r²SCAN gives ScHf7Os8 in I4/mmm a net spin moment of 0.00 μB per atom.